crystal; symmetry; method; mean atomic volume [Å³/atom]
Rh2CuAl; P4/mmm; DFT (PBEsol); 13
tantalum monoarsenide (TaAs); P6̄2m, #189; DFT (PBEsol); 20
Nb₅Co; P2/m, #10; DFT (r2SCAN); 17
Mg₂AuAg; Fm3̄m, #225; DFT (r2SCAN); 18
Be₂CdPbSe₄; I4̄, #82; mBEEF; 24
Li₂TlAsBr₆; R3̄, #148; DFT (LDA); 28
Hg₂MgSSe₂; P3m1, #156; DFT (r2SCAN); 27
CuAgIn2S2Se2; P1; DFT (PBEsol); 24
ZnTiTeO₆; P312, #149; DFT (r2SCAN); 11
LiAuGe₂; P6̄m2, #187; PET-MAD-S 1.6 (machine-learned potential); 30
Rh₃MgIn₂; P3̄m1, #164; optB88-vdW; 17
CsKBr₂; Fm3̄m, #225; LAK; 37